Calculated properties

| compound | space group | case | functional | remark | result |
|---|---|---|---|---|---|
| TaP | I41md | free-standing 1.57 nm diameter [110] nanowire, 58 atoms per repeat, as Ta29P29, 300 K, current along the wire | r²SCAN | not checked against measurements; partly reconstructed from the ideal cut; magnetic here, unlike the bulk, perhaps spuriously; another spin state competes | ballistic conductance at -0.2 eV relative to the Fermi level 4.38 G₀; ballistic conductance at -0.1 eV relative to the Fermi level 3.93 G₀; ballistic conductance at +0.1 eV relative to the Fermi level 5.29 G₀; ballistic conductance at +0.2 eV relative to the Fermi level 5.90 G₀ |
| trigonal intermetallic Pt2Al3 | P-3m1, trigonal | freestanding 0.81-nm-diameter nanowire oriented along the [0001] direction, 17 atoms/cell, cell formula Al10Pt7, 300 K, I ∥ wire axis | PBEsol on rescaled r2SCAN geometries | not checked against measurements | ballistic conductance at -0.2 eV relative to the Fermi level 4.07 G₀; ballistic conductance at -0.1 eV relative to the Fermi level 2.88 G₀; ballistic conductance at +0.1 eV relative to the Fermi level 6.42 G₀; ballistic conductance at +0.2 eV relative to the Fermi level 6.15 G₀ |
| orthorhombic nickel monosilicide | Pnma, orthorhombic | freestanding 2.04-nm-diameter nanowire oriented along the [010] direction, 92 atoms/cell, cell formula Ni46Si46, 300 K, I ∥ wire axis | RPBE on rescaled r2SCAN geometries | not checked against measurements | G_ball 19.2 G₀; specific ballistic conductance G_b/A 0.441 ×10¹⁵ S/m²; Sharvin conductance per unit area relative to the bulk value 0.782; σ/σ_bulk in the constant relaxation time approximation with τ = τ_bulk 0.343 |
| orthorhombic palladium monosilicide | Pnma, orthorhombic | freestanding 0.47-nm-diameter nanowire oriented along the [010] direction, 4 atoms/cell, cell formula Pd2Si2, 300 K, I ∥ wire axis | r²SCAN | not checked against measurements; gapped, so only thermal carriers conduct and the value is very unsure | G_ball 0.281 G₀; specific ballistic conductance G_b/A 0.127 ×10¹⁵ S/m²; Sharvin conductance per unit area relative to the bulk value 0.259; σ/σ_bulk in the constant relaxation time approximation with τ = τ_bulk 0.177 |
| cubic tantalum nitride | Fm-3m, cubic | freestanding 0.78-nm-diameter nanowire oriented along the [110] direction, 14 atoms/cell, cell formula Ta7N7, 300 K, I ∥ wire axis | r²SCAN | not checked against measurements; magnetic here, unlike the bulk, perhaps spuriously | ballistic conductance at -0.2 eV relative to the Fermi level 2.48 G₀; ballistic conductance at -0.1 eV relative to the Fermi level 2.48 G₀; ballistic conductance at +0.1 eV relative to the Fermi level 2.17 G₀; ballistic conductance at +0.2 eV relative to the Fermi level 2.45 G₀ |
| cubic cobalt aluminide | Pm-3m, cubic | freestanding 1.47-nm-diameter nanowire oriented along the [111] direction, 74 atoms/cell, cell formula Al37Co37, 300 K, I ∥ wire axis | GGA-PBEsol | not checked against measurements; functionals differ widely on its moments; the k-mesh may miscount a channel | ballistic conductance at -0.2 eV relative to the Fermi level 12.3 G₀; ballistic conductance at -0.1 eV relative to the Fermi level 8.59 G₀; ballistic conductance at +0.1 eV relative to the Fermi level 10.8 G₀; ballistic conductance at +0.2 eV relative to the Fermi level 8.96 G₀ |
| trigonal ditantalum nitride | P-3m1, trigonal | freestanding 0.79-nm-diameter nanowire oriented along the [0001] direction, 18 atoms/cell, cell formula Ta12N6, 300 K, I ∥ wire axis | PBEsol on rescaled r2SCAN geometries | not checked against measurements | ballistic conductance at -0.2 eV relative to the Fermi level 1.72 G₀; ballistic conductance at -0.1 eV relative to the Fermi level 1.56 G₀; ballistic conductance at +0.1 eV relative to the Fermi level 1.54 G₀; ballistic conductance at +0.2 eV relative to the Fermi level 2.26 G₀ |
| Mo3Al | Pm-3n | free-standing 0.81 nm diameter [110] nanowire, 24 atoms per repeat, as Al6Mo18, 300 K, current along the wire | PBEsol on rescaled r2SCAN geometries | not checked against measurements; functionals differ widely on its moments; its moments gain little, and may vanish with more k-points | ballistic conductance at -0.2 eV relative to the Fermi level 1.66 G₀; ballistic conductance at -0.1 eV relative to the Fermi level 1.99 G₀; ballistic conductance at +0.1 eV relative to the Fermi level 1.76 G₀; ballistic conductance at +0.2 eV relative to the Fermi level 1.17 G₀ |
| Au | Fm-3m | free-standing 2.05 nm diameter [110] nanowire, 55 atoms per repeat, 300 K, current along the wire | PBEsol on rescaled r2SCAN geometries | not checked against measurements | G_ball 37.0 G₀; specific ballistic conductance G_b/A 0.885 ×10¹⁵ S/m²; Sharvin conductance per unit area relative to the bulk value 0.964; σ/σ_bulk in the constant relaxation time approximation with τ = τ_bulk 0.841 |
| tetragonal intermetallic Al3Hf | I4/mmm, tetragonal | freestanding 1.15-nm-diameter nanowire oriented along the [100] direction, D0₂₂ phase, 24 atoms per 1D cell, Al18Hf6, 300 K, j ∥ wire axis | r²SCAN | not checked against measurements; partly reconstructed from the ideal cut | ballistic conductance at -0.2 eV relative to the Fermi level 3.20 G₀; ballistic conductance at -0.1 eV relative to the Fermi level 4.01 G₀; ballistic conductance at +0.1 eV relative to the Fermi level 6.14 G₀; ballistic conductance at +0.2 eV relative to the Fermi level 4.70 G₀ |
| Ni2Al3 | P-3m1 | free-standing 1.15 nm diameter [2-1-10] nanowire, 31 atoms per repeat, as Al19Ni12, 300 K, current along the wire | PBEsol on rescaled r2SCAN geometries | not checked against measurements | G_ball 6.02 G₀; specific ballistic conductance G_b/A 0.446 ×10¹⁵ S/m²; Sharvin conductance per unit area relative to the bulk value 0.749; σ/σ_bulk in the constant relaxation time approximation with τ = τ_bulk 0.491 |
| Ti | P63/mmc | free-standing 0.79 nm diameter [0001] nanowire, 13 atoms per repeat, 300 K, current along the wire | r²SCAN | not checked against measurements; partly reconstructed from the ideal cut; a lower magnetic state may have been missed; magnetic here, unlike the bulk, perhaps spuriously | G_ball 2.03 G₀; specific ballistic conductance G_b/A 0.324 ×10¹⁵ S/m²; Sharvin conductance per unit area relative to the bulk value 0.473; σ/σ_bulk in the constant relaxation time approximation with τ = τ_bulk 0.329; majority-spin ballistic conductance fraction G_maj/(G_maj + G_min) 55 % |
| tetragonal intermetallic Ru2Al3 | I4/mmm, tetragonal | freestanding 0.47-nm-diameter nanowire oriented along the [100] direction, 4 atoms/cell, cell formula Al2Ru2, 300 K, I ∥ wire axis | RPBE on rescaled r2SCAN geometries | not checked against measurements; functionals differ widely on its moments | ballistic conductance at -0.2 eV relative to the Fermi level 3.07 G₀; ballistic conductance at -0.1 eV relative to the Fermi level 3.25 G₀; ballistic conductance at +0.1 eV relative to the Fermi level 3.30 G₀; ballistic conductance at +0.2 eV relative to the Fermi level 2.63 G₀ |
| cubic triniobium aluminide | Pm-3n, cubic | freestanding 0.46-nm-diameter nanowire oriented along the [110] direction, 7 atoms/cell, cell formula Al2Nb5, 300 K, I ∥ wire axis | r²SCAN | not checked against measurements; magnetic here, unlike the bulk, perhaps spuriously; gapped, so only thermal carriers conduct and the value is very unsure | G_ball 0.0151 G₀; specific ballistic conductance G_b/A 0.0070 ×10¹⁵ S/m²; Sharvin conductance per unit area relative to the bulk value 0.0069; σ/σ_bulk in the constant relaxation time approximation with τ = τ_bulk 0.0033 |
| cubic cobalt | Fm-3m, cubic | freestanding 0.99-nm-diameter nanowire oriented along the [110] direction, longitudinal transport at 300 K, 18 atoms per period | GGA-PBEsol | not checked against measurements; a lower magnetic state may have been missed | ballistic conductance at -0.2 eV relative to the Fermi level 14.2 G₀; ballistic conductance at -0.1 eV relative to the Fermi level 13.5 G₀; ballistic conductance at +0.1 eV relative to the Fermi level 14.2 G₀; ballistic conductance at +0.2 eV relative to the Fermi level 13.9 G₀ |
| cubic osmium monosilicide | Pm-3m, cubic | freestanding 0.81-nm-diameter nanowire oriented along the [100] direction, 12 atoms/cell, cell formula Os6Si6, 300 K, I ∥ wire axis | r²SCAN | not checked against measurements; magnetic here, unlike the bulk, perhaps spuriously; functionals differ widely on its moments; its moments gain little, and may vanish with more k-points | G_ball 6.52 G₀; specific ballistic conductance G_b/A 0.974 ×10¹⁵ S/m²; Sharvin conductance per unit area relative to the bulk value 2.24; σ/σ_bulk in the constant relaxation time approximation with τ = τ_bulk 0.719; majority-spin ballistic conductance fraction G_maj/(G_maj + G_min) 44 % |
| cubic tantalum carbide | Fm-3m, cubic | freestanding 0.61-nm-diameter nanowire oriented along the [111] direction, 20 atoms/cell, cell formula Ta10C10, 300 K, I ∥ wire axis | PBEsol on rescaled r2SCAN geometries | not checked against measurements | ballistic conductance at -0.2 eV relative to the Fermi level 0.847 G₀; ballistic conductance at -0.1 eV relative to the Fermi level 1.32 G₀; ballistic conductance at +0.1 eV relative to the Fermi level 1.23 G₀; ballistic conductance at +0.2 eV relative to the Fermi level 1.83 G₀ |
| cubic nickel | Fm-3m, cubic | freestanding 0.46-nm-diameter nanowire oriented along the [110] direction, longitudinal transport at 300 K, 4 atoms per period | RPBE on rescaled PBEsol geometries | not checked against measurements | G_ball 3.99 G₀; specific ballistic conductance G_b/A 1.73 ×10¹⁵ S/m²; Sharvin conductance per unit area relative to the bulk value 0.993; σ/σ_bulk in the constant relaxation time approximation with τ = τ_bulk 1.20; majority-spin ballistic conductance fraction G_maj/(G_maj + G_min) 38 % |
| tetragonal intermetallic Os2Al3 | I4/mmm, tetragonal | freestanding 0.63-nm-diameter nanowire oriented along the [110] direction, 10 atoms/cell, cell formula Al6Os4, 300 K, I ∥ wire axis | RPBE on rescaled r2SCAN geometries | not checked against measurements; functionals differ widely on its moments | ballistic conductance at -0.2 eV relative to the Fermi level 2.83 G₀; ballistic conductance at -0.1 eV relative to the Fermi level 3.00 G₀; ballistic conductance at +0.1 eV relative to the Fermi level 3.63 G₀; ballistic conductance at +0.2 eV relative to the Fermi level 3.74 G₀ |
| TiSi | Pnma | free-standing 0.48 nm diameter [001] nanowire, 6 atoms per repeat, as Ti3Si3, 300 K, current along the wire | PBEsol on rescaled r2SCAN geometries | not checked against measurements; partly reconstructed from the ideal cut; functionals differ widely on its moments; gapped, so only thermal carriers conduct and the value is very unsure | G_ball 1.38 G₀; specific ballistic conductance G_b/A 0.611 ×10¹⁵ S/m²; Sharvin conductance per unit area relative to the bulk value 2.49; σ/σ_bulk in the constant relaxation time approximation with τ = τ_bulk 1.73 |
| tetragonal ditungsten nitride | I41/amd, tetragonal | freestanding 0.46-nm-diameter nanowire oriented along the [100] direction, 6 atoms/cell, cell formula W4N2, 300 K, I ∥ wire axis | RPBE on rescaled r2SCAN geometries | not checked against measurements; very sensitive to the Fermi level; run without spin, though it may be magnetic | ballistic conductance at -0.2 eV relative to the Fermi level 3.00 G₀; ballistic conductance at -0.1 eV relative to the Fermi level 2.54 G₀; ballistic conductance at +0.1 eV relative to the Fermi level 1.99 G₀; ballistic conductance at +0.2 eV relative to the Fermi level 2.13 G₀ |
| tetragonal zirconium trialuminide | I4/mmm, tetragonal | freestanding 0.96-nm-diameter nanowire oriented along the [110] direction, D0₂₃ structure, repeat unit Al18Zr6 (24 atoms), 300 K, transport along the nanowire axis | PBEsol on rescaled r2SCAN geometries | not checked against measurements; functionals differ widely on its moments | G_ball 3.54 G₀; specific ballistic conductance G_b/A 0.377 ×10¹⁵ S/m²; Sharvin conductance per unit area relative to the bulk value 0.868; σ/σ_bulk in the constant relaxation time approximation with τ = τ_bulk 0.266 |